DFT results

clean copper (111) versus OH-terminated amorphous SiO2 (4.1 OH/nm²), initial uptake of tetrakis(dimethylamido)hafnium after the inhibitor acetic acid (100 Pa; a layer with a one-molecule gap in each cell wherever it stays), precursor gas at 10 Pa
functional: transition-state theory on rev-vdW-DF2//r2SCAN+rVV10 (no better than guessing on published processes)
remark: this method missed its lab check on sticking probabilities; first steps on ideal surfaces, not a film's selectivity; one patch of a glass that a learned potential made; the limits are for a further step that takes 1 s or no time; the slab has a lower form; this approach missed its lab check on selectivity; uptake on Cu(111) is rough; uptake on SiO2 is rough
lower bound on the uptake rate on Cu(111) relative to that on SiO2 at 150 °C, as log10: -15.0
log10(uptake rate on Cu(111) / uptake rate on SiO2) at 150 °C, upper limit: -7.6